| compound | symmetry | system | functional | density of states within about 0.4 eV of the Fermi energy [states/eV per atom] |
|---|---|---|---|---|
| rhombohedral Al6As6BiGa | R3m | - | GGA-PBE | 0.052 |
| InLiO | C2/m | at 2 GPa | GGA-PBE | 0.134 |